| formula | space group | system | theory | remark | result |
|---|---|---|---|---|---|
| zinc-blende gallium monoarsenide | F$\bar{4}$3m, #216 | V$_{\mathrm{As}}$-O$_{\mathrm{As}}$ complex, overall spin moment 0 μB when the defect charge is 0, 1 μB when it is -1 | DD-r2SCAN | one charge is never the lowest (negative U); the same atoms are lower as another defect; from an extrapolated curve; such barriers missed their lab check, and real ones can be far lower | classical h⁺ capture barrier (CCD curve crossing, q$_{initial}$ = -1) 0.58 eV |
| amorphous Ga-Zn oxide (Ga:Zn = 1:2) | - | O atom (bonded to 2 Ga and 1 Zn; to 2 Ga and 2 Zn without the defect; 3.07 Å from the defect) at an O vacancy (charge 0; the missing O was bonded to 4 Zn; nearest metals Zn at 1.4 Å, Zn at 1.4 Å, Zn at 1.7 Å, Zn at 3.1 Å and Zn at 3.4 Å) | DFT (r2SCAN) | such values missed their lab check; a learned potential made the glass | C_Q(¹⁷O) 3.81 MHz; electric field gradient asymmetry parameter 0.52 |
| a single Mg adatom on monolayer 1T-PtSe2 | - | - | r2SCAN+rVV10 | - | shortest interatomic distance to Se at the top of the lowest hopping barrier 2.66 Å; perpendicular height at the transition state for the most favourable hop, referenced to the clean surface's highest atom 1.93 Å; Bader charge at the transition state for the most favourable hop 0.95 e; absolute value of the Hirshfeld-projected spin moment on the adatom, easiest-hop TS 0.35 Bohr magnetons |
| a-Al$_{2}$O$_{3}$ with OH (reconstructed) | - | recoil ejection of Al from the surface, outward normal impulse on the aluminum atom, bound to the surface via 4 oxygen neighbors and recessed 3.04 Å from the highest atom, recoil energy 20.33 eV, one trajectory in a 1.11 nm² cell at 0 K | r2SCAN molecular dynamics | a learned potential made the glass | PE gain (t = 42.95 fs) 14.79 eV; PE gain (t = 53.45 fs) 15.58 eV; PE gain (t = 64.81 fs) 16.47 eV; PE gain (t = 78.26 fs) 17.07 eV |
| monoclinic ZrO2 | P21/c | Os on Zr's site, charge 0, spin 1, about C1 symmetry, nucleus: Zr with 7 O at 2.06 to 2.33 Å, 3.36 Å from the atom with the most spin | DD-PBE0 on HSE06 geometries | not checked against measurements | ⁹¹Zr nuclear quadrupole coupling constant (NQCC) -26.1 MHz |
| a-InGaZnO (In:Ga:Zn = 2:1:1) | - | O atom (bonded to 2 In and 2 Zn; 3.75 Å from the defect) at an O vacancy with one H 2.6 Å away (charge -1; as H on metal; the missing O was bonded to 3 In; the metals nearest to the vacant site are In at 1.7 Å, In at 1.8 Å, In at 2.3 Å, In at 3.1 Å and Ga at 3.4 Å) | HSE06 on r2SCAN geometries | such values missed their lab check; a learned potential made the glass; it may ionize in a larger cell; metals trap two of the electrons, and in HSE06 such forms are almost never as stable as charge +1 | C_Q(¹⁷O) 1.01 MHz |
| H_i near the a-La$_{2}$O$_{3}$/a-SiO$_{2}$ interface | - | located 5.5 Å from interface 1 within a-La$_{2}$O$_{3}$, at q = +2 bonded to 1 La + 1 O, at q = -1 bonded to 4 La, E$_{F}$ at the amorphous La$_{2}$O$_{3}$ VBM, vs molecular H$_{2}$ | HISS | one site in one model; includes a wider rearrangement of the stack; not converged with the cell's size; its depth differs with its charge; not checked against measurements | defect formation energy in charge state +1 -3.97 eV |
| H_i near the interface between amorphous SiO$_{2}$ and β-Ga$_{2}$O$_{3}$(010) | - | site in a-SiO$_{2}$ at 0.6 Å from interface no. 2, bound to 1 O in the +1 state and to 1 Ga in the -1 state | DFT (r2SCAN) | one site in one model; the same calculation in HSE06 missed its lab check | effective electron correlation energy, U_eff, of the defect in charge state 0 -3.86 eV |